rhombohedral GeI3F [R3m, No. 160]; r²SCAN, of the electrons alone, at long wavelengths; birefringence δ 0.361; optical refractive index 1.907
orthorhombic Li2TiO3 [Pmmn, No. 59]; HSE06, of the electrons alone, at long wavelengths; birefringence δ 0.317; optical refractive index 2.050
monoclinic NaBeP [C2/m, No. 12]; HSE06, of the electrons alone, at long wavelengths; birefringence δ 0.554; optical refractive index 2.423
paraelectric LiTaO3; HSE06, of the electrons alone, at long wavelengths; birefringence δ 0.073; optical refractive index 2.130; vs experiment: LiTaO3 (R3c): size of the birefringence 0.002 (stoichiometric, negative sign), refractive index 2.175 (single crystal, at 589 nm)
Cs2RbYCl6 [Fm-3m]; r²SCAN, of the electrons alone, at long wavelengths; birefringence δ 0.000; optical refractive index 1.570
Zn2(TeO3)Br2 [Pccn]; r²SCAN, of the electrons alone, at long wavelengths; birefringence δ 0.046; optical refractive index 1.942
monoclinic Ti(SCN)2Cl2 [P21/c, No. 14]; r²SCAN, of the electrons alone; birefringence δ 0.751; optical refractive index 2.303
orthorhombic SrMgH4 [Cmc21, No. 36]; HSE06, of the electrons alone, at long wavelengths; birefringence δ 0.020; optical refractive index 1.945
tetragonal CdSnGeS4 [I-4, No. 82]; r²SCAN, of the electrons alone, at long wavelengths; birefringence δ 0.022; optical refractive index 2.928
SbSeI [Pmn21]; r²SCAN, of the electrons alone; birefringence δ 2.452; optical refractive index 3.897
orthorhombic CsKTeS2 [Cmc21, No. 36]; r²SCAN, of the electrons alone, at long wavelengths; birefringence δ 0.590; optical refractive index 2.248
K3NaAu2As2 [C2/m]; r²SCAN, of the electrons alone, at long wavelengths; birefringence δ 0.733; optical refractive index 2.631
trigonal Rb2KSc(BO3)2 [P-3m1, No. 164]; HSE06, of the electrons alone, at long wavelengths; birefringence δ 0.118; optical refractive index 1.677
tetragonal KLi2BAs2 [I4/mmm, No. 139]; r²SCAN, of the electrons alone, at long wavelengths; birefringence δ 0.955; optical refractive index 2.379
monoclinic BiTeO3F [P21, No. 4]; r²SCAN, of the electrons alone, at long wavelengths; birefringence δ 0.075; optical refractive index 2.111
tetragonal La2SnS4 [I-42d, No. 122]; r²SCAN, of the electrons alone, at long wavelengths; birefringence δ 0.073; optical refractive index 3.026
monoclinic ZrCl4 [P21/c, No. 14]; r²SCAN, of the electrons alone, at long wavelengths; birefringence δ 0.047; optical refractive index 1.921
Bi2CdTe4 [R-3m]; r²SCAN, of the electrons alone, at long wavelengths; birefringence δ 0.532; optical refractive index 4.489
hexagonal CsClF2 [P63/mmc, No. 194]; HSE06, of the electrons alone, at long wavelengths; birefringence δ 0.194; optical refractive index 1.397
HfOCl2 [Immm]; r²SCAN, of the electrons alone, at long wavelengths; birefringence δ 0.280; optical refractive index 1.917
orthorhombic Na2PdAs2 [Cmcm, No. 63]; r²SCAN, of the electrons alone, at long wavelengths; birefringence δ 0.939; optical refractive index 3.643
CaPb2Cl6 [Immm]; r²SCAN, of the electrons alone; birefringence δ 0.003; optical refractive index 1.971
monoclinic Ta2O4(TeO3) [C2, No. 5]; r²SCAN, of the electrons alone, at long wavelengths; birefringence δ 0.062; optical refractive index 2.242
K2PdSe2 [Immm]; r²SCAN, of the electrons alone, at long wavelengths; birefringence δ 1.091; optical refractive index 2.433